Calculated properties

TiSSe, sheet, on the lattice of ReSSe; GGA-PBEsol; mean distance to the nearest neighbour 2.405 Å; height between the outermost atoms 3.347 Å; mean distance from the Ti site to its 6 nearest neighbours 2.440 Å
ScInGa2O6 (R3); LDA; volume 11 Å³/atom
PbAg2Gd2 (P4/mbm); PBE+U; lattice constant a 8.222 Å; lattice constant c 3.787 Å
W2NbHfO8 (C2/m); GGA-PBE; volume 12 Å³/atom
NaLiAl2Se4 (P4/mmm); LDA; density of states within about 0.2 eV of the Fermi level 0.377 states/eV per atom
ordered WGe0.8Si1.2 (Cm), -2% biaxial strain in the (001) plane; GGA-PBEsol (remark: doubtful); energy relative to the unstrained cell 18.99 meV/atom
MoVN2 (P-6m2), on the lattice of TiMoN2; PET-OMAD-S (machine-learned potential) (remark: without LO-TO splitting); top optical phonon 554 cm-1
Rh5Gd (P6/mmm), on the lattice of GdCo5; GGA-PBEsol; density of states within about 0.2 eV of the Fermi level 0.882 states/eV per atom; spin polarisation near the Fermi level 2.96 %
AlB4As5 (R3m); GFN1-xTB (tight binding); volume 15 Å³/atom
TiVSi (R3m); PET-OMat-S (machine-learned potential); volume 16 Å³/atom
Al2NP (P3m1); PBE0; calculated band gap 0.9 eV
TaSiCSn (P3m1); rev-vdW-DF2; density of states within about 0.4 eV of the Fermi level 0.660 states/eV per atom